Computed values

Crystal & Symmetry & Case & Theory & Remark & Net magnetic moment [μB/atom] \\
\hline
ScTi$_2$NiO$_6$ & R3 & - & DFT-PBEsol & - & 0.10 \\
MnTaSe3 & P21/m & - & HISS & - & 0.00 \\
CsAuMnTe$_2$ & Cmme & spins parallel & DFT-HSE06 & - & 1.00 \\
Fe$_4$SnC$_2$Se & P$\bar{6}$m2 & - & rMS-RPBEl & - & 0.58 \\
Cs$_2$RbFeF$_6$ & I4/m & spins alternating (101) planes & DFT-PBEsol & - & 0.00 \\
CoAu$_2$AgIn$_2$ & R3m & - & DFT-HSE06 & - & 0.37 \\
Mn$_4$C & Pm$\bar{3}$m & on the lattice of Mn4N & DFT-PBEsol & doubtful & 0.06 \\
VPt & Pm$\bar{3}$m & - & GAM & - & 1.37 \\
titanium ditelluride & Pa$\bar{3}$ & - & LDA (VWN) & doubtful: the result may owe much to the strain of another method's geometry & 0.25 \\
YMnCuAs$_2$ & I$\bar{4}$m2 & - & DFT-r2SCAN & not the ground state; doubtful: it relaxed to a cell whose proportions differ from the given one's by over 8% & 0.86 \\
MoSn$_2$S$_4$Se$_2$ & C2/m & -1% biaxial strain in the (001) plane & rev-vdW-DF2 & - & 0.10 \\
Gd$_2$CN$_2$O$_2$ & P$\bar{3}$m1 & - & LDA+U & - & 2.00 \\